Simulation summary

| compound | symmetry | theory | remark | E_form [eV per atom] |
|---|---|---|---|---|
| Au3Sr | R-3m, No. 166 | r2SCAN+D4 | doubtful: it includes the strain energy of another functional's geometry | -0.55 |